Na₂BaSi₂O₆ (space group P2₁, No. 4) was studied in an optimally tuned hybrid (PBE-based, with a spin-orbit correction), where its theoretical excess of the least direct gap over the band gap, by the optimally tuned hybrid equals 0.00 eV.
ScTiO₃ (space group R3̄, No. 148) was studied in r²SCAN+U, where its net moment equals 0.00 μB/atom.
Ni16Ti7SnO32 (space group P-43m) was studied in hybrid DFT (HSE06), where its volume equals 10.4 Å³/atom.
Mg₂Ge₃O₈ (space group R3̄m, No. 166) was studied in hybrid DFT (HSE06), where its theoretical least direct gap equals 4.42 eV.
Fe₃GaGe₂ (space group P6/mmm, No. 191) was studied in DFT (r2SCAN), where its volume equals 14.5 Å³/atom.
Sr₄HfO₆ (space group R3̄c, No. 167) was studied in DD-r²SCANH with spin-orbit coupling, where its excess of the least direct gap over the band gap by DD-r2SCANH equals 0.00 eV.
Within RPBE, a (001)-oriented TmFe₂B₂ surface (space group I4/mmm, No. 139) is found to have an adsorption energy of H by RPBE of -0.70 eV, an adsorption energy of OH by RPBE of -1.81 eV and an adsorption energy of H less that of OH by RPBE of 1.10 eV.
Within r²SCAN+U, a (100)-oriented Sr₂BiV₃O₁₁ surface (space group P1̄, No. 2) is found to have a surface energy of 0.47 J/m2.
AgCu₂PS₄ (space group Pmn2₁, No. 31) was studied in TASK, where its theoretical excess of the least direct gap over the band gap in TASK equals 0.16 eV.
Within DFT (r2SCAN), LiSrCa2 (space group P4mm) is found to have a net moment of 0.00 μB/atom.
Within DFT (r2SCAN), Ag8Mg3Ga4NbF28 (space group P1) is found to have a density of 5.31 g/cm³, an energy above competing phases of 91 meV/atom and a cohesive energy of 4.10 eV/atom.
MnGa₄ (space group Im3̄m, No. 229) was studied in DFT (r2SCAN), where its energy of formation equals -0.14 eV/atom.
Within DFT (r2SCAN), a (112̄0)-oriented Cs₄BaI₆ surface (space group R3̄c, No. 167) is found to have a surface energy of 0.10 J/m2.
The (001) surface of CaLu2O4 (space group Pnma) was studied in G₀W₀@r²SCAN, with the vacuum from r²SCAN, where its electron affinity by G0W0 at the most stable face equals 1.07 eV and its ionisation energy by G0W0 at the most stable face equals 7.23 eV.
Within DFT (r2SCAN), a neutral In vacancy in Ti₂InN MAX phase is found to have a change of the net moment by a vacancy of 0.00 μB.
Within RPBE, a (0001)-oriented CrNb₃S₆ surface (space group P6₃22, No. 182) (remark: on (0001), next to Cr) is found to have a barrier to splitting adsorbed CO2 in RPBE of 0.75 eV, a barrier to splitting gaseous CO2 in RPBE of 0.506 eV, an energy of CO2's fragments side by side in RPBE of -0.10 eV and a transition-state energy for splitting CO2 in RPBE of 0.51 eV.
a (111)-oriented CuNbO₃ surface (space group C2/m, No. 12) was studied in r²SCAN+rVV10 (remark: perhaps lowered by a distortion), where its surface energy equals 0.78 J/m2.
CsHg₂Br₅ (space group P2₁/m, No. 11) was studied in hybrid DFT (HSE06), where its theoretical least direct gap equals 3.03 eV and its theoretical band gap with spin-orbit coupling equals 2.89 eV.
Within r²SCAN0, Ba₃Mg₈Cd(PO₄)₈ (space group P3̄, No. 147) is found to have a theoretical band gap of 7.57 eV.
The (110) surface of B2 MnNi (space group Pm-3m) was studied in DFT (r2SCAN), where its adsorption energy of H by r2SCAN equals -0.72 eV, its adsorption energy of CO by r2SCAN equals -1.856 eV and its adsorption energy of H less that of CO by r2SCAN equals 1.13 eV.
MgSb2Te4 (space group R-3m) was studied in hybrid DFT (HSE06), where its theoretical least direct gap equals 0.77 eV.
Within DFT (r2SCAN), La₃YO₆ (space group Ia3̄, No. 206) is found to have a shear modulus of 46 GPa and a Young's modulus of 123 GPa.
CoSb2-type iridium pernitride was studied in DFT (r2SCAN), where its shear modulus equals 226 GPa and its Young's modulus equals 562 GPa.
Within DFT (r2SCAN), a (111)-oriented orthorhombic lutetium nickelate surface is found to have an adsorption energy of H2O by r2SCAN of -1.40 eV, an adsorption energy of NH3 by r2SCAN of -1.42 eV and an adsorption energy of H2O less that of NH3 by r2SCAN of 0.020 eV.